Computed values

- HfSc$_2$ (C2/m): r²SCAN magnetic moment 0.20 μB per atom
- Pd$_6$Pt$_2$V$_3$ (P$\bar{1}$): r²SCAN magnetic moment 0.00 μB per atom
- K2InPuCl6 (P21/c): r2SCAN+U magnetic moment 0.50 μB per atom
- Nb$_2$SnV (P4$_2$/mmc): r²SCAN magnetic moment 0.00 μB per atom